Calculated properties

electron-impact cracking of AlOF2 gas to AlF2⁺ + O + 2e⁻; ωB97M-V//ωB97X-D3(BJ) (remark: not checked against measurements); thermochemical threshold E_th(0 K): 13.21 eV
the gas-phase dissociative ionization e⁻ + Ru(MeCp)2 → Ru(MeCp)⁺ + MeCp + 2 e⁻; B2GP-PLYP-D3(BJ)//ωB97X-D3(BJ) (remark: not checked against measurements); thermochemical threshold E_th(0 K): 11.71 eV
electron-impact cracking of RuCl2(CO)4 gas to RuCl(CO)4⁺ + Cl + 2e⁻; ωB97M-V//ωB97X-D3(BJ) (remark: not checked against measurements); thermochemical threshold E_th(0 K): 10.72 eV
gas-phase dissociative ionization e⁻ + MoO(acac)2 → MoO(acac) + acac⁺ (rearranged) + 2 e⁻, acac: acetylacetonato; PBE0-D3(BJ)//ωB97X-D3(BJ) (remark: not checked against measurements; a ground state's spin is unsure); thermochemical threshold E_th(0 K): 12.51 eV